DFT results

| Compound | Space group | Case | Functional | Electronic relative permittivity ε<sub>el</sub> provided to AMSET |
|---|---|---|---|---|
| MgCdO2 | Pna21 | temperature: 900, bands: hse06, carriers: electrons, doping: 19 | perturbation theory (r2SCAN) | 3.8 |
| InGeTe<sub>3</sub> | P-31m | - | perturbation theory (r2SCAN) | 11.8 |
| MgCd<sub>2</sub>Te<sub>3</sub> | Cc | - | perturbation theory (r2SCAN) | 6.4 |
| kesterite Ag<sub>2</sub>ZnSiS<sub>4</sub> | - | - | perturbation theory (r2SCAN) | 5.9 |
| SrZrSe3 | Pnma | - | perturbation theory (r2SCAN) | 8.4 |
| In<sub>2</sub>MoO<sub>6</sub> | P4<sub>2</sub>/mnm | - | perturbation theory (r2SCAN) | 5.8 |
| CdInAsS | R3m | - | perturbation theory (r2SCAN) | 8.5 |
| MgSb2 | I4122 | - | perturbation theory (r2SCAN) | 13.2 |
| CaSc<sub>2</sub>Te<sub>4</sub> | C2/m | temperature: 300, bands: hse06, carriers: holes, doping: 19 | perturbation theory (r2SCAN) | 8.7 |
| BaInGeH | P3m1 | - | perturbation theory (r2SCAN) | 15.2 |
| ordered In<sub>0.875</sub>Al<sub>0.125</sub>P | F-43m | - | perturbation theory (r2SCAN) | 9.2 |
| tetragonal MgCu2SiTe4 | I-42m, #121 | temperature: 300, bands: hse06, carriers: electrons, doping: 19 | perturbation theory (r2SCAN) | 9.3 |
| antiperovskite Sr3SbN | Pm-3m | - | perturbation theory (r2SCAN) | 8.2 |
| RbBiS<sub>2</sub> | R-3m | - | perturbation theory (r2SCAN) | 6.9 |
| Sr<sub>2</sub>CaBN<sub>3</sub> | P4/mmm | - | perturbation theory (r2SCAN) | 5.0 |
| SrBi2O6 | P-31m | - | perturbation theory (r2SCAN) | 4.1 |
| AgZn<sub>2</sub>InS<sub>4</sub> | I-42m | - | perturbation theory (r2SCAN) | 6.0 |
| Zn4TeS3 | Pmn21 | temperature: 600, bands: hse06, carriers: holes, doping: 19 | perturbation theory (r2SCAN) | 6.0 |
| NaInSn2 | P212121 | temperature: 300, bands: hse06, carriers: electrons, doping: 19 | perturbation theory (r2SCAN) | 21.1 |
| BiCd<sub>2</sub>O<sub>2</sub>(AsO<sub>4</sub>) | Cmc2<sub>1</sub> | - | perturbation theory (r2SCAN) | 4.1 |
| Sr<sub>4</sub>Bi<sub>2</sub>O | I4mm | - | perturbation theory (r2SCAN) | 8.1 |
| Ca4Cu2O7 | P21/c | - | perturbation theory (r2SCAN+U) | 6.4 |
| layered perovskite Ca<sub>3</sub>Ti<sub>2</sub>O<sub>7</sub> | - | - | perturbation theory (r2SCAN) | 4.9 |
| Sn<sub>2</sub>Sb<sub>2</sub>Te<sub>5</sub> | P-3m1 | - | perturbation theory (r2SCAN) | 45.3 |
| La2GeCl2 | P-3m1 | temperature: 900, bands: hse06, carriers: electrons, doping: 19 | perturbation theory (r2SCAN) | 9.8 |
| CdZn2Se3 | Cc | - | perturbation theory (r2SCAN) | 6.5 |
| MgCd7O8 | P3m1 | - | perturbation theory (r2SCAN) | 5.6 |
| SbS<sub>2</sub> | C2/m | - | perturbation theory (r2SCAN) | 10.7 |
| Be2SnGeSb4 | I-4 | - | perturbation theory (r2SCAN) | 14.5 |
| K<sub>2</sub>AuSb | Cmcm | - | perturbation theory (r2SCAN) | 6.9 |
| monoclinic LaVO<sub>4</sub> | - | temperature: 900, bands: hse06, carriers: electrons, doping: 19 | perturbation theory (r2SCAN) | 4.2 |
| Mg3In2Se6 | R-3m | temperature: 600, bands: hse06, carriers: electrons, doping: 19 | perturbation theory (r2SCAN) | 6.2 |